Calculated properties

Compound	Space group	Functional	Result
MgZrPdAg	F4̄3m	MS-B86bl	density of states within about 0.2 eV of the Fermi energy 0.732 states/eV per atom; mean Fermi velocity ⟨vF⟩ 4.315 10⁵ m/s
CsBe4Sb3	P4/mmm	DFT (PBEsol)	density of states within about 0.2 eV of the Fermi energy 0.049 states/eV per atom; shear modulus (VRH average) 20.04 GPa; Hill Young's modulus EH 50.95 GPa; elastic constant C11 86.71 GPa; elastic constant C12 13.99 GPa; elastic constant C13 21.32 GPa